First-principles data

Ru (space group P63/mmc), cleavage through a sheet of interstitial H in the (0001) plane, 5.26 H per nm² or 1 per 3 primitive cells of the plane, neutral cell, cut between atomic planes 2.13 Å apart by r²SCAN (remark: not checked against measurements) → change in the rigid work of separation per H atom (from the pure crystal's) -1.09 eV, peak traction (in rigid separation) 35.4 GPa, relative change in the peak traction (from the pure crystal's) -10.7 %